Simulation summary

clean AlAs(001) in its c(4×4)-β reconstruction, reaction AsH3(g) → AsH2* + H* (dissociative adsorption) at the two atoms of one dimer (bare As and bare As), middle dimer of its block, 1.28 nm² cell / r2SCAN+rVV10 (remark: other bonds change too) / length of the new As-As bond in the product: 2.54 Å / new H-As bond length in the product: 1.51 Å